Computed values

compound & space group & case & method & remark & surface formation energy [J m⁻²] \\
\hline
PdCrO2(01-12) surface & R-3m & - & r²SCAN & - & 1.31 \\
ScV2Al4(301) surface & I4/mmm & - & PBEsol & - & 1.97 \\
NbAs & I41md & (001) surface & r²SCAN & - & 2.12 \\
PbNiF6 & R-3 & (01-12) surface & r²SCAN & - & 0.47 \\
hexagonal MnPtGa(10-12) surface & P6_3/mmc & - & r²SCAN & - & 1.33 \\
Tm4NiTl(311) surface & F-43m & no spin & r²SCAN & - & 1.26 \\
Ba2ZnSe3(001) surface & Pnma & - & r2SCAN+rVV10 & - & 0.56 \\
Heusler Ni2MnSb(211) surface & Fm-3m & - & r²SCAN & - & 1.18 \\
NiVTe2 & Pmna & (010) surface & r2SCAN+rVV10 & - & 0.19 \\
Re3Rh(0001) surface & P6_3/mmc & - & r²SCAN & - & 2.95 \\
LiNb2O5(110) surface & Cmcm & - & r²SCAN & - & 0.85 \\
TiCuSiAs(102) surface & P4/nmm & - & r²SCAN & - & 1.31 \\
Ag2SiTe2Se(100) surface & Cmc2_1 & - & r²SCAN & - & 0.10 \\
LaVN3(110) surface & C2/m & - & r²SCAN & - & 0.95 \\
AgInGeSe4(101) surface & I-4 & - & r²SCAN & - & 0.40 \\
Ba4BiInO8(010) surface & Cmmm & - & r²SCAN & - & 0.62 \\
Ti3TaN(101) surface & Pm & - & r²SCAN & - & 2.40 \\
Tl2Se (thallium(I) selenide) & P-3m1 & (01-12) slab & r2SCAN+rVV10 & perhaps lowered by a distortion & 0.28 \\
In4PbBi3(101) surface & I4/mcm & - & r²SCAN & - & 0.33 \\
SmCuSb2(113) surface & P4/nmm & - & r²SCAN & - & 0.83 \\
Rh2In5(20-1) surface & C2/m & - & r2SCAN+rVV10 & - & 1.12 \\
MgCdTe2(112) surface & P-4m2 & - & r2SCAN+rVV10 & - & 0.42 \\
Bi3ScSe6(21-34) surface & R-3 & - & r2SCAN+rVV10 & - & 0.47 \\
Ba3ThSe7(101) surface & Imm2 & - & r2SCAN+rVV10 & may be polar & 0.63 \\
In3GaO6(10-17) surface & R3 & - & r2SCAN+rVV10 & may be polar & 1.66 \\
MgFe2Mo2O8Cl2(110) surface & C2/m & - & r²SCAN & - & 0.35 \\
ZnBeGe2N4(110) surface & Pc & - & r²SCAN & may be polar & 2.00 \\
TiMoN2(10-11) surface & P6_3/mmc & - & r²SCAN & - & 1.15 \\
MgFeCr4O8 & F-43m & (100) surface & r²SCAN & - & 1.50 \\
Ba4UN4 & C2/m & (20-3) surface & r²SCAN & - & 0.34 \\
Zr2CuSi4(041) surface & Cmcm & - & r2SCAN+rVV10 & - & 1.97 \\
Zr3TiO8(101) surface & Fmm2 & - & r2SCAN+rVV10 & - & 1.55 \\